Calculated properties

r2SCAN on HSE06 geometries gives N on O's site next to Ti on Hf's site in HfO2 (Pca21) (charge 0, spin 1/2, on the O site with 3 Hf at a mean 2.10 Å, about C1 symmetry, nucleus: Hf with 6 O at 2.03 to 2.24 Å and 1 N at 2.26 Å, 2.26 Å from the atom with the most spin) (remark: this charge is never the stable one; the electron may be partly the host's own) a spin density integrated over the atom's Voronoi cell of -0.006 electrons.